crystal & space group & method & result \\
\hline
TlBa3RhO6 & R-3c & HSE06 hybrid DFT & calculated energy band gap 2.00 eV \\
LaRh$_2$P$_2$ & #129 & r2SCAN meta-GGA & ε$_2$ at 0.5 eV excluding the intraband (Drude) term 51; ε$_2$ at 0.75 eV excluding the intraband (Drude) term 34; ε$_2$ at 1 eV excluding the intraband (Drude) term 22; ε$_2$ at 1.25 eV excluding the intraband (Drude) term 19; ε$_2$ at 1.5 eV excluding the intraband (Drude) term 22; ε$_2$ at 2 eV excluding the intraband (Drude) term 16 \\